Within rev-vdW-DF2, neutral nickel on the phosphorus site (NiP) in NiPO3 (C2/m) (supercell size: 30 atoms) (remark: not the ground state; doubtful: the moment doesn't fit the electron count, so bands are partly filled on this k-mesh) is found to have a calculated widest gap near the Fermi level of 0.214 eV and a calculated gap between filled and empty levels of 0.000 eV.
Within PET-MAD-S 1.6 (machine-learned potential), a neutral Ga-on-Al antisite (site 3 of 3) in Ga2Al5As7 (P1) (28-atom cell, from the pure elements) is found to have a formation energy of 0.35 eV.
P substituting for O in scheelite SrWO4 (I41/a) (1 in 16) was studied in DFT-r2SCAN, where its lattice constant a equals 5.522 Å, its lattice constant c equals 12.32 Å, its mean distance from the doped site to its nearest neighbour equals 2.254 Å and its change in volume per atom equals 6.570 %.
Within DFT-PBE, the (010) surface of Bi4PO4Cl (C2/m) (3.9 Å film) is found to have a mean distance to the nearest neighbour of 2.242 Å, a distance between the film's outermost nuclei of 2.083 Å and a shortest distance between two atoms of 2.065 Å.
Ta3WGe4Si4 (Cm) was studied in MACE-MPA-0 (machine-learned potential), where its transverse speed of sound in a polycrystal equals 3.344 km/s and its elastic Debye temperature equals 445.4 K.
SnSiS2Se2 (Pm) was studied in revPBE+D3(BJ), where its calculated band gap equals 0.15 eV.
Within DFT-PBEsol, LiAg3Pd2H4 (Amm2) is found to have a volume of 10.7 Å³/atom.
The (101) facet of PtPb4 (P4/nbm) (thickness t = 4.4 Å) was studied in r2SCAN+SOC, where its density of states within about 0.2 eV of the Fermi level equals 0.542 states/eV per atom.
Fe3Co2 (Fmmm) was studied in DFT-PBEsol, where its largest spin moment on one atom equals 2.484 μB.
Within rev-vdW-DF2, a freestanding sheet of orthorhombic Sb2Se3 (Pnma) (number of layers: 1) is found to have a formation energy of -0.15 eV/atom.
Within DFT-PBE, a freestanding sheet of 1T-HfS2 (3L) is found to have an ionization potential of 6.36 eV.
Within DFT-PBE, the (010) facet of cotunnite (PbCl2) (thickness t = 9.0 Å) (remark: doubtful: it includes the strain energy of another functional's geometry) is found to have a surface energy of 0.03 J/m2.
Lead-site aluminum (AlPb) in PbSi2N4 (I-42d) (1 out of 4) was studied in LAK, where its calculated widest gap near the Fermi level equals 1.375 eV and its calculated gap between filled and empty levels equals 0.000 eV.
Within DFT-PBE, gallium-site germanium (GeGa) (next to 1 Ga, 1 S and 2 Te) in a sheet of Ga4Te2SeS (Ge doping level: 12.5%) is found to have a work function of 3.91 eV.
BaSrZrTiO6 (F-43m) was studied in SevenNet-l3i5+D3(BJ) (machine-learned potential), where its bulk modulus equals 164 GPa.
A neutral missing silicon atom (VSi) (site 1 of 2) in GeSi3O8 (C2/m) (36-atom simulation cell, with respect to the elemental phases) was studied in DFT-PBEsol, where its formation energy equals 14.48 eV.
Zr2Ti2NbN5 (Immm) was studied in DFT-PBEsol, where its lattice constant a equals 3.099 Å, its lattice constant b equals 4.406 Å, its lattice constant c equals 15.51 Å, its density equals 6.918 g/cm³, its mean distance to the nearest neighbour equals 2.168 Å and its shortest distance between two atoms equals 2.147 Å.
A neutral missing selenium atom (VSe) in Ca4Te3Se (Pm-3m) (supercell size: 32 atoms) was studied in revPBE (remark: doubtful: a missing or small moment may come from starting with too little spin, or none), where its net spin moment of the cell equals 0.000 μB and its largest spin moment on one atom equals 0.000 μB.
Silicon-site magnesium (MgSi) (next to 4 Ge) in Ge3Si2C (P3m1) (1 out of 8) was studied in DFT-PBEsol, where its lattice constant c equals 9.148 Å, its mean distance from the doped site to its 4 nearest neighbours equals 2.526 Å and its change in volume per atom equals -3.728 %.
The (001) surface of HfZr2N3 (I4/mmm) (6.9 Å film) was studied in DFT (LDA), where its calculated band gap equals 0.00 eV.
Within DFT-PBEsol, the (010) surface of HfTiSi2 (Pmc21) (15.4 Å film) is found to have a density of states within about 0.2 eV of the Fermi level of 0.615 states/eV per atom.
Within optB88-vdW, a neutral missing yttrium atom (VY) in YB6 (Pm-3m) (supercell size: 28 atoms) is found to have a density of states within about 0.4 eV of the Fermi level of 0.063 states/eV per atom.
Within DFT-PBE, the (10-10) surface of NbMn (R-3m) (6.0 Å film) (remark: doubtful) is found to have a work function of 4.00 eV.
Within LAK, IrAl (R-3m) is found to have a calculated band gap of 0.00 eV.